DFT results

Compound; Symmetry; Method; Result
orthorhombic Ba3Au3As2; Cmcm, #63; r2SCAN+rVV10; "first-neighbor distance r(Au–As) 2.56 Å; first-neighbor distance r(Ba–Au) 3.34 Å; first-neighbor distance r(Ba–As) 3.38 Å"
triclinic Bi2ZnCrO6; P1, #1; r2SCAN+U; "first-neighbor distance r(Cr–O) 1.77 Å; first-neighbor distance r(Zn–O) 1.94 Å; first-neighbor distance r(Bi–O) 2.15 Å"
rhombohedral Ca4Ag2ZnGa; R-3m, #166; DFT-r2SCAN; "first-neighbor distance r(Ca–Ag) 3.16 Å; first-neighbor distance r(Ca–Ga) 3.16 Å; first-neighbor distance r(Ca–Zn) 3.18 Å"
LaAuAl4; Cmcm; DFT-r2SCAN; "first-neighbor distance r(Au–Al) 2.50 Å; NN Al–Al separation 2.69 Å; first-neighbor distance r(La–Al) 2.97 Å"
monoclinic Nb2NiSe4S2; C2/m, #12; r2SCAN+rVV10; "first-neighbor distance r(Ni–S) 2.19 Å; first-neighbor distance r(Ni–Se) 2.32 Å; first-neighbor distance r(Nb–S) 2.49 Å; first-neighbor distance r(Nb–Se) 2.60 Å"
Cu6Au12Ge; R-3; DFT-r2SCAN; "first-neighbor distance r(Cu–Au) 2.68 Å; first-neighbor distance r(Au–Ge) 2.88 Å"
monoclinic K2Cd2TeSe2; C2/m, #12; r2SCAN+rVV10; "first-neighbor distance r(Cd–Se) 2.69 Å; first-neighbor distance r(Cd–Te) 2.76 Å; first-neighbor distance r(K–Se) 3.42 Å"
tetragonal InPO4; I41/amd, #141; DFT-r2SCAN; "first-neighbor distance r(P–O) 1.54 Å; first-neighbor distance r(In–O) 2.21 Å"
triclinic KSbIF3; P-1, #2; DFT-r2SCAN; "first-neighbor distance r(Sb–F) 1.98 Å; first-neighbor distance r(K–F) 2.70 Å; first-neighbor distance r(Sb–I) 3.24 Å"
rhombohedral AgPb2IrO6; R3, #146; DFT-r2SCAN; "first-neighbor distance r(Ir–O) 1.94 Å; first-neighbor distance r(Ag–O) 2.27 Å; first-neighbor distance r(Pb–O) 2.29 Å"
monoclinic RaMn2O4; P21/m, #11; r2SCAN+U; "first-neighbor distance r(Mn–O) 1.90 Å; first-neighbor distance r(Ra–O) 2.61 Å"
Pd4Cu7Ag; P-1; DFT-r2SCAN; "first-neighbor distance r(Pd–Cu) 2.54 Å; NN Cu–Cu separation 2.58 Å; first-neighbor distance r(Cu–Ag) 2.62 Å"
ScPd5Te; P4/mmm; DFT-r2SCAN; "first-neighbor distance r(Pd–Te) 2.70 Å; NN Pd–Pd separation 2.80 Å; first-neighbor distance r(Sc–Pd) 2.80 Å"
orthorhombic La2AcGaN4; Cmcm, #63; DFT-r2SCAN; "first-neighbor distance r(Ga–N) 1.92 Å; first-neighbor distance r(La–N) 2.48 Å; first-neighbor distance r(Ac–N) 2.80 Å"
cubic RbPuO3; Pm-3m, #221; r2SCAN+U; "first-neighbor distance r(Pu–O) 2.15 Å; first-neighbor distance r(Rb–O) 3.04 Å"
LiRhGa5; P4/mmm; DFT-r2SCAN; "first-neighbor distance r(Rh–Ga) 2.54 Å; NN Ga–Ga separation 2.68 Å; first-neighbor distance r(Li–Ga) 2.74 Å"
Y4NiAg3; P4/mmm; DFT-r2SCAN; "first-neighbor distance r(Y–Ni) 2.98 Å; first-neighbor distance r(Y–Ag) 3.11 Å"
trigonal RbK2Br3; P-3m1, #164; r2SCAN+rVV10; "first-neighbor distance r(K–Br) 3.28 Å; first-neighbor distance r(Rb–Br) 3.40 Å"
orthorhombic Rh5Al2As; Pbam, #55; DFT-r2SCAN; "first-neighbor distance r(Rh–As) 2.40 Å; first-neighbor distance r(Rh–Al) 2.47 Å"
BaCo2Ga2; Fddd; DFT-r2SCAN; "first-neighbor distance r(Co–Ga) 2.37 Å; first-neighbor distance r(Ba–Ga) 3.39 Å"
monoclinic La3PuO6Cl3; P21, #4; r2SCAN+U; "first-neighbor distance r(Pu–O) 2.02 Å; first-neighbor distance r(La–O) 2.38 Å; first-neighbor distance r(La–Cl) 2.96 Å; first-neighbor distance r(O–Cl) 3.02 Å"
orthorhombic C2H8I3N; Pccn, #56; r2SCAN+rVV10; "first-neighbor distance r(H–N) 1.03 Å; first-neighbor distance r(C–H) 1.09 Å; first-neighbor distance r(H–I) 2.90 Å; NN I–I separation 2.93 Å"
hexagonal U2Mn12P7; P-6, #174; DFT-r2SCAN; "first-neighbor distance r(Mn–P) 2.31 Å; first-neighbor distance r(U–P) 2.90 Å"
monoclinic NbFe2Pd6; C2/m, #12; DFT-r2SCAN; "NN Fe–Fe separation 2.62 Å; first-neighbor distance r(Fe–Pd) 2.65 Å; first-neighbor distance r(Nb–Pd) 2.71 Å"
tetragonal ZrTi2Ru3; P4/mmm, #123; DFT-r2SCAN; "first-neighbor distance r(Ti–Ru) 2.67 Å; first-neighbor distance r(Zr–Ru) 2.79 Å"
Na3P; P63cm; DFT-r2SCAN; first-neighbor distance r(Na–P) 2.85 Å
hexagonal LaCuAgZn3; P-6m2, #187; DFT-r2SCAN; "NN Zn–Zn separation 2.60 Å; first-neighbor distance r(Cu–Zn) 2.63 Å; first-neighbor distance r(Ag–Zn) 2.69 Å; first-neighbor distance r(La–Cu) 3.10 Å"
monoclinic Pa2ClF8; C2/m, #12; DFT-r2SCAN; "first-neighbor distance r(Pa–F) 2.02 Å; first-neighbor distance r(Pa–Cl) 2.77 Å"
tetragonal La8Rh5Ir; I-4, #82; DFT-r2SCAN; "first-neighbor distance r(La–Ir) 2.84 Å; first-neighbor distance r(La–Rh) 2.84 Å"
monoclinic Mg2Ag3Au2; C2/m, #12; DFT-r2SCAN; "first-neighbor distance r(Mg–Au) 2.79 Å; NN Ag–Ag separation 2.80 Å; first-neighbor distance r(Mg–Ag) 2.83 Å"
triclinic AuS3Br; P1, #1; r2SCAN+rVV10; "NN S–S separation 2.00 Å; first-neighbor distance r(Au–S) 2.26 Å; first-neighbor distance r(Au–Br) 2.42 Å"
trigonal RbKUBr6; P-31c, #163; r2SCAN+U; "first-neighbor distance r(U–Br) 2.80 Å; first-neighbor distance r(K–Br) 3.29 Å; first-neighbor distance r(Rb–Br) 3.46 Å"